Simulation summary

[DFT-r2SCAN] InGaZnO4 (amorphous), O atom (bonded to 1 Ga and 3 Zn; to 1 In, 1 Ga and 2 Zn without the defect; 2.46 Å from the defect) at interstitial H (charge -1; as a hydroxyl; nearest metals Zn at 2.3 Å, Ga at 2.4 Å, Zn at 2.6 Å, Ga at 2.7 Å and Zn at 2.7 Å) (remark: such values missed their lab check; a learned potential made the glass; the structure isn't a minimum in HSE06; it may ionize in a larger cell; metals trap two of the electrons, and in HSE06 such forms are almost never as stable as charge +1; includes a lasting rearrangement of the glass): ¹⁷O quadrupolar coupling constant C_Q = -3.30 MHz, η_Q = 0.55